Calculated properties

compound & space group & theory & cell volume per atom [Å3/atom] \\
\hline
AgBiO$_2$ & Pca2$_1$ & optB86b-vdW & 16.4 \\